According to HSE12s, ZnAl₂B₆ (zinc aluminum boride) (space group P6/mmm, No. 191) (P6/mmm atomic arrangement with 42% mixed pairs) (remark: doubtful: it includes the strain energy of another functional's geometry) has an energy per atom referenced to the P6/mmm-ordered phase with 50% unlike pairs of -4.675 meV per atom.